An O atom (neighbours Zn at 1.94 Å (which has 4 O), Zn at 2.06 Å (4 O), In at 2.15 Å (5 O), In at 2.21 Å (5 O)) in a-InGaZnO (In:Ga:Zn = 4:2:3) (pristine, quenched model 5, 1 eV broadening, energies calibrated against the measured ZnO peak) was studied in r2SCAN with a full core hole (remark: not checked against measurements; a learned potential made the glass), where its O K-edge absorption intensity at the top of peak 1 of 5 (as a cross section) equals 0.81 Mb, its O K-edge XAS peak cross-section (peak 2 of 5) equals 0.91 Mb, its σ_abs at the 3rd of 5 O K-edge peaks equals 0.87 Mb, its σ_peak (O K-edge, peak 4 of 5) equals 0.43 Mb and its σ_peak (O K-edge, peak 5 of 5) equals 0.47 Mb. Within r2SCAN+rVV10, the etch step (*Ge)2(*GeCl)GeCl + Cl2(g) → (*Ge)(*GeCl)GeCl2 + *GeCl (Cl2 breaking the Ge-Ge back bond) on germanium (100)-(2×1) with a single chlorine on each dimer atom (surface area of 1.28 nm² per cell) (remark: this method missed its lab check on barriers; a lower path may exist; its electronic state is in doubt) is found to have a ΔE‡ relative to the adsorbed state of 1.16 eV, a relative energy of the transition state, with the separated reactants as zero of 0.97 eV, a reverse activation barrier, E_a,rev of 2.56 eV and a largest cumulative energy rise between any state and a later one on the reaction pathway of 1.16 eV. Within HSE06 at r2SCAN's lattice, an Al-for-Sc substitution (Al_Sc) in cubic scandia (C1-symmetric defect with net charge +1) is found to have a shortest Al–O bond length at the defect of 1.817 angstrom. the reaction ScCp2Cl* + H* → ScCpCl* + CpH* on Al/Sc-terminated Al3Sc(111) precovered with 10.3 H per nm² (in-plane cell area 2.03 nm²) was studied in harmonic transition-state theory on RPBE//rev-vdW-DF2 (remark: only an estimate, as no saddle converged; may be too fast, as any rise to the separated fragments isn't counted), where its log10 of the forward rate constant in s⁻¹ at 200 °C, per site at unit coverages equals -7.2, its log10 of the forward rate constant in s⁻¹ at 300 °C, per site at unit coverages equals -3.7 and its log10 of the forward rate constant in s⁻¹ at 400 °C, per site at unit coverages equals -1.3. The band of the skeletal bend at CH bonded to two C and Ru (mixed with the skeletal bend at Ru bonded to five C and three Rh; bend of CH bonded to two C and Ru; the higher in wavenumber of 2 such; 2 modes per cell) at the reacting site after the step RuCp2 → Ru(C5H5)* + C5H5* on Rh(111) with no preadsorbed species (in-plane cell area of 1.0 nm²) was studied in r2SCAN+rVV10 (remark: not checked against measurements; the product may have lower forms), where its I_IR per cell (E ⊥ surface) equals 0.4 km/mol. Al on Si's site next to S on O's site in alpha-quartz SiO2 (P3221) (charge 0, spin 1/2, about C1 symmetry, nucleus: O with 2 Si at 1.61 to 1.62 Å, 3.36 Å from the atom with the most spin) was studied in DFT-HSE06, where its ¹⁷O hyperfine coupling (A_xx + A_yy + A_zz)/3 equals -4.85 MHz, its anisotropic part b of the ¹⁷O hyperfine interaction (A∥ = a_iso + 2b) equals -1.47 MHz, its oxygen-17 quadrupole coupling constant (QCC) equals -5.33 MHz, its η equals 0.31, its spin density integrated over the atom's Voronoi cell equals 0.012 electrons and its s contribution to the site's PAW-sphere spin magnetisation equals 0.001 electrons. Within r2SCAN+rVV10, a substrate-free HfO2 film with a thickness of 6 cation layers, cut parallel to the (001) plane of the polar Pca21 crystal (polar axis along c, 1×2 supercell, positive face with 2 added OH⁻ and negative face with 2 added H⁺, 1 substitutional Y on Hf and 1 interstitial H per 52 Å² cell, dopants in the outermost cation plane on the positive side) (remark: this method missed its lab check; includes a rearrangement of a face with the dopants in the middle) is found to have an yttrium segregation energy with respect to the slab center (negative values favor segregation) of -1.162 eV per Y. Indium replacing tantalum at the 71-degree mixed (1/2)⟨111⟩ dislocation in tantalum (Im-3m) (b = 1/2⟨111⟩, line direction ⟨111⟩, slip plane (110), defect spacing of 8.5 Å along the line) was studied in RPBE on PBEsol geometries (remark: the same calculation in r2SCAN missed its lab check), where its dislocation binding energy E_b (E_b > 0 means attraction) equals 0.15 eV. a Si vacancy near the interface of SiO2 on Si(111) (0.7 Å into the Si from interface 2, at a site bonded to 1 O + 3 Si) was studied in DFT-HSE06 (remark: one site in one model), where its net magnetic moment (spin only) in charge state 0 equals 0.00 μB and its closest O···Si approach across the vacancy at charge state 0 equals 1.71 angstrom. the transition state of the gas-phase protolysis Ti(CH3)2Cp2 + HI → Ti(CH3)Cp2I + CH4 (spin multiplicity 1, reaction step 1/2) was studied in ωB97X-D3(BJ), where its r(H–C) for the bond made in the reaction equals 1.58 angstrom and its MBO of the H–C bond that forms in the reaction equals 0.23. COOH(ads) → CO2(ads) + H(ads) on RuAl(110) with mixed Al/Ru termination was studied in optB88-vdW//rev-vdW-DF2 (remark: not checked against measurements), where its surface reaction energy ΔE, each adsorbate in its own cell equals -0.29 eV. Within r2SCAN+rVV10, the band of the rock of CH2 bonded to C and N (mixed with the rock of CH3 bonded to C; 6 modes per cell) at the reacting site after the step Si-H* + Hf(NEt2)4 → Si-Hf(NEt2)3* + HNEt2 on H-saturated Si(100)-2×1 (two H per dimer, one on each Si) (in-plane cell area of 1.2 nm²) (remark: the product may have lower forms) is found to have a contrib. of named motion to band of 46 %. Within DFT-HSE06, Mg on Al's site next to Mg on Al's site in θ-Al2O3 (C2/m) (in its lowest form at each charge) (remark: the pair may not be bound; the supercell may bias an open shell's anisotropy; a charge isn't stable at this strain; not checked against measurements) is found to have a (0/-1) charge transition level above the VBM at +2% biaxial strain in the (001) plane of 0.710 eV. Within harmonic transition-state theory on r2SCAN+rVV10//rev-vdW-DF2, the reaction Ru(Me-amd)2(CO)2* → Ru(Me-amd)(CO)2* + Me-amd* on Ru(0001) precovered with 3.8 NH per nm² (1.59 nm² cell, Me-amd: N,N'-dimethylacetamidinate) (remark: the same calculation in rev-vdW-DF2 missed its lab check on clean surfaces' barriers; the barrier may be far too high, as the path may not begin at the reactant's lowest pose; DFT didn't follow the whole path; may be too fast, as any rise to the separated fragments isn't counted) is found to have a log10 k_f(200 °C) in s⁻¹ of 7.3, a log10 k_f(300 °C) in s⁻¹ of 8.5, a log10 k_f(400 °C) in s⁻¹ of 9.4 and a log10 of the probability of reaction per impinging gas molecule at 300 °C, provided the layer does not block it of 0.0. Within RPBE//rev-vdW-DF2, H loss from adsorbed AlH(CH3)2 to give Al(CH3)2* and H* on Al/Ir-terminated IrAl(110) with 3.9 atoms/nm² of predeposited Al (in-plane cell area 1.02 nm²) (remark: this method puts whole depositions too far uphill; it may split as it lands) is found to have a surface reaction energy ΔE, each adsorbate in its own cell of -0.48 eV. An ordered monolayer of C6H6O (R-OH → RO* + H*, R = phenyl, H* on a surface anion) on bare β-Ga2O3(010) was studied in r2SCAN+rVV10 on rev-vdW-DF2 geometries (remark: not checked against measurements; the uncoated surface has a lower, rebuilt form; a small difference, which magnifies errors; at one density or more, includes a rearrangement of the surface), where its ΔE_rxn per additional molecule for a coverage change from 1.46 to 2.91 nm⁻² (exothermic if negative) equals -2.3 eV. solid Cu(tfac)2 (P-1 molecular crystal with 1 formula unit in the primitive unit cell) was studied in rev-vdW-DF2 (remark: this method missed its lab check on differences between like compounds; melting and decomposition are ignored; this method overstates metal-organics' vapor pressures, on average over tenfold; a very soft mode may overstate the entropy and pressure; this functional's sublimation energies depend on the pseudopotentials), where its vapour pressure at 75 °C expressed as log₁₀(p/Pa) equals 0.1. Within DFT-r2SCAN, a Pb-for-Zn substitution (Pb_Zn) in zinc selenide (total magnetic moment 1 μB for q = +1 and 0 μB for q = 0) (remark: from an extrapolated curve; such barriers missed their lab check, and real ones can be far lower) is found to have a classical barrier for electron capture at charge state +1 (configuration-coordinate diagram) of 0.79 eV. The reaction AlCl3(g) → AlCl2* + Cl* (dissociative adsorption; AlCl2 goes to the N rest atom and Cl to the Al adatom) at an adatom and the nearest rest atom (bare Al and bare N) on clean AlN(000-1)-2×2 with Al adatoms (1.00 nm² cell) was studied in HSE06-D3(BJ)//r2SCAN+rVV10 (remark: its k-points omit Γ, so the gap may be too wide), where its calculated HOMO–LUMO gap of the thin slab before reaction (including surface states) equals 2.32 eV, its highest occupied level of the slab relative to the vacuum level before the reaction equals -4.70 eV, its slab LUMO energy relative to vacuum before the reaction step equals -2.38 eV, its calculated band gap E_g of the thin slab with surface states at the transition-state geometry equals 2.94 eV and its calculated energy gap of the thin slab including surface states with the products bound to the surface equals 3.88 eV. Within HSE06 ΔSCF on r2SCAN+rVV10 geometries, a C atom (in C6H16NSi; bonded to H, N and 2 C; one of 2 alike) of reacted SiH3(NiPr2) (split into C6H16NSi (on O) and H (on Zn)) on (0001)-oriented wurtzite-phase ZnO, surface-hydroxylated to 5.6 bridging OH groups/nm² (θ = 0.92 nm⁻²) (remark: its lab check passed, but had no case like this; the slab has an unscreened polarization field; the slab's own field lowers the top's lines by roughly 0.2 eV against the substrate's; other products may be lower) is found to have a BE(C 1s) relative to E_vac of the surface prior to adsorption (single-line experimental calibration) of 289.47 eV. Within ωB97M-V/C-PCM//B3LYP-D4, H3O⁺-mediated Si–N hydrolysis in the SiN_x cluster model Si(OH)3-NHSiH3 in aqueous acid (6 additional explicit H₂O, etchant at 1 mol L⁻¹, associative reaction path) (remark: this method missed its lab check; the change with temperature is unreliable; ωB97M-V's Si-N barriers are far below those from measured etch rates) is found to have a log10(k_Eyring/s⁻¹) per bond at 80 °C with 1 mol/L etchant of 6.2 and a log10(k_Eyring/s⁻¹) per bond at 160 °C with 1 mol/L etchant of 5.5. Within PBEsol + Kubo-Greenwood, Zn randomly substituted for Mo in molybdenum (Im-3m) (N_defects/N_sites = 6.0/100, static ions, directional average) is found to have an electrical resistivity in the T → 0 limit of 36.3 micro-ohm cm and a specific residual resistivity of the defects ρ_0/c of 6.0 μΩ cm per % of sites. The etch step (*Ge)2(*GeH)Si(OH) + HF(g) → (*Ge)2SiF(OH) + *GeH2 (HF breaking the Si-Ge dimer bond) on dimerized Si0.5Ge0.5(100) with OH at the Si end and H at the Ge end of each dimer, on alternating sides of the row (1.22 nm² slab cell, reaction at the Si with starting bonds of 1.66 Å to O and 2.39, 2.39 and 2.46 Å to Ge, of which the 2.46 Å one is cleaved) was studied in HSE06-D3(BJ)//r2SCAN+rVV10 (remark: its k-points omit Γ, so the gap may be too wide; one random arrangement of the alloy), where its calculated HOMO–LUMO gap of the thin slab before the step, including surface states equals 1.89 eV, its highest occupied level of the slab relative to the vacuum level before reaction equals -4.99 eV, its lowest unoccupied level of the slab relative to the vacuum level before reaction equals -3.10 eV, its calculated energy gap E_g of the thin slab with its surface states at the transition state equals 1.91 eV and its calculated E_gap (thin slab, incl. surface states, products adsorbed) equals 1.93 eV. A N-for-O substitution (N_O) in ordered Hf0.5Zr0.5O2 (Pc) (at an O site coordinated by 2 Hf and 2 Zr (mean distance 2.19 Å), magnetic moment 0 μB in charge state +7 and 1 μB in charge state +6, metastable configuration in charge state +6) was studied in HISS (remark: it has rearranged away from the named sites; one charge is never the lowest (negative U); an unsure charge correction; a lower structure may be missing; this method missed its lab check), where its (7+/6+) level relative to the valence band maximum equals 4.39 eV and its (7+/6+) level's depth below the conduction band minimum equals 2.10 eV.